First-principles data

Formula  Space group  Theory  Result
ordered Mg0.5Cd0.5S  I-42d  r²SCAN  elastic stiffness C11 73.8 GPa; elastic stiffness C12 53.3 GPa; elastic stiffness C13 53.3 GPa; elastic stiffness C33 74.5 GPa; elastic stiffness C44 28.4 GPa; elastic stiffness C66 28.5 GPa
CaLaGaO4  Pnma  r²SCAN  average linear coefficient of thermal expansion (CTE) at 1300 K 8.2 ×10⁻⁶ K⁻¹